Q: What does r²SCAN+rVV10 give for P43212 Y2Ge2O7(100)/P63/mmc SrIn2P2(0001)?
A: The work of separation is 0.99 J/m² and the interface dipole is -0.83 eV.